Computed values

Calculations on TaPd2Cu (I4/mmm, no. 139) with optB88-vdW yield a density of states within about 0.2 eV of the Fermi level of 0.573 states/eV per atom and a mean Fermi velocity of 2.649 10⁵ m/s. With WC, we obtain for LaYRu4 (F-43m) a density of states within about 0.2 eV of the Fermi level of 1.295 states/eV per atom. Calculations on LaCdZnAl2 (I-4m2, no. 119) with r2SCAN+D4 yield a density of states within about 0.2 eV of the Fermi level of 0.282 states/eV per atom. With LDA, we obtain for inverse Heusler Mn2CoSi a density of states within about 0.2 eV of the Fermi level of 0.814 states/eV per atom, a mean Fermi velocity of 1.354 10⁵ m/s, a spin polarisation near the Fermi level of 93.24 % and a largest spin moment on one atom of 2.434 μB. Calculations on AuPd (Pmmn) with r²SCAN yield a density of states within about 0.2 eV of the Fermi level of 0.773 states/eV per atom, a Drude plasma energy (mean over directions) of 5.770 eV and a resistivity times mean free path, ρλ (mean over directions) of 11.27 10⁻¹⁶ Ω m². Calculations on BaSrNi4 (Immm, no. 71) with r2SCAN+rVV10 (remark: doubtful: the average over energy may be far from the value at the Fermi level itself, and can even change the other way) yield a density of states within about 0.2 eV of the Fermi level of 1.151 states/eV per atom. Calculations on BaPtSi3 (I4mm, no. 107) with HISS+SOC yield a density of states within about 0.2 eV of the Fermi level of 0.268 states/eV per atom. With WC+SOC, we obtain for AlGeTe2 (R-3m, no. 166) a density of states within about 0.2 eV of the Fermi level of 0.354 states/eV per atom and a mean Fermi velocity of 7.707 10⁵ m/s. Calculations on CaRhF6 (R-3, no. 148) with LDA yield a density of states within about 0.2 eV of the Fermi level of 0.923 states/eV per atom, a spin polarisation near the Fermi level of -95.49 % and a largest spin moment on one atom of 0.526 μB. With AM05+U, we obtain for RbMoSeO6 (P312) (+3% uniaxial strain along [11-20], other dimensions held) a density of states within about 0.2 eV of the Fermi level of 0.193 states/eV per atom. Calculations on FeCr2S4 (C2/m) (-0.8% biaxial strain in the (001) plane) with PBEsol yield a density of states within about 0.2 eV of the Fermi level of 0.641 states/eV per atom, an energy relative to the unstrained cell of 1.596 meV/atom and a mean in-plane stress, positive in tension of -2.552 GPa. With r²SCAN, we obtain for FeCu4S4 (I-42m, no. 121) a density of states within about 0.2 eV of the Fermi level of 0.322 states/eV per atom, a spin polarisation near the Fermi level of 91.21 % and a largest spin moment on one atom of 3.272 μB. Calculations on MgTi2C (R-3m, no. 166) with HSEsol yield a density of states within about 0.2 eV of the Fermi level of 0.361 states/eV per atom and a mean Fermi velocity of 3.784 10⁵ m/s. Calculations on CaAgZnSi2 (I-4m2) with MS2 yield a density of states within about 0.2 eV of the Fermi level of 0.195 states/eV per atom. Calculations on TiPd2Zn (I4/mmm) with rev-vdW-DF2 yield a density of states within about 0.2 eV of the Fermi level of 0.707 states/eV per atom and a mean Fermi velocity of 1.708 10⁵ m/s. With AM05, we obtain for Mn2FeZn (P4/mmm) a density of states within about 0.2 eV of the Fermi level of 0.824 states/eV per atom, a mean Fermi velocity of 2.495 10⁵ m/s, a spin polarisation near the Fermi level of 33.24 % and a largest spin moment on one atom of 2.215 μB. Calculations on TaNb2Ga (P4/mmm) with r2SCAN+rVV10 yield a density of states within about 0.2 eV of the Fermi level of 0.468 states/eV per atom and a mean Fermi velocity of 3.869 10⁵ m/s. With r²SCAN, we obtain for Ag4CaSb2 (R-3m, no. 166) a density of states within about 0.2 eV of the Fermi level of 0.139 states/eV per atom. Calculations on Ga3Al2P2Sb3 (R3m, no. 160) (in the Ga3Al2P2As3 lattice) with PBEsol yield a density of states within about 0.2 eV of the Fermi level of 0.061 states/eV per atom. With HSE06, we obtain for Ba2CaLaSb2 (P-4m2, no. 115) (in the Ba2CaScSb2 lattice) (remark: doubtful: the average over energy may be far from the value at the Fermi level itself, and can even change the other way) a density of states within about 0.2 eV of the Fermi level of 1.122 states/eV per atom. With mBEEF, we obtain for Ti3NbN2 (Imm2) (remark: doubtful: the average over energy may be far from the value at the Fermi level itself, and can even change the other way) a density of states within about 0.2 eV of the Fermi level of 0.520 states/eV per atom. With PBEsol, we obtain for Li2BaBiP (I4mm, no. 107) a density of states within about 0.2 eV of the Fermi level of 0.191 states/eV per atom. Calculations on La4Pd2Zn2BC (I4/mmm, no. 139) with r²SCAN yield a density of states within about 0.2 eV of the Fermi level of 0.581 states/eV per atom. Calculations on Heusler ZrNi2Ga (Fm-3m, no. 225) with r²SCAN yield a density of states within about 0.2 eV of the Fermi level of 0.762 states/eV per atom, a mean Fermi velocity of 3.331 10⁵ m/s, a Drude plasma energy (mean over directions) of 4.227 eV and a resistivity times mean free path, ρλ (mean over directions) of 10.04 10⁻¹⁶ Ω m².